Simulation summary

1. CsSrH2F in P4/mmm, +2% (001) biaxial strain: MN15 calculated smallest direct gap 5.149 eV
2. CdI2-type SiS2 in P-3m1, +0.5% uniaxial strain along [11-20]: ωB97X calculated smallest direct gap 7.564 eV
3. SiGe in Fmmm, under an applied pressure of 1 GPa: HSE06 calculated smallest direct gap 0.746 eV
4. BaAs2P in C2/m: LDA (remark: doubtful: the gap is so narrow that the bands may be crossed or inverted) calculated smallest direct gap 0.590 eV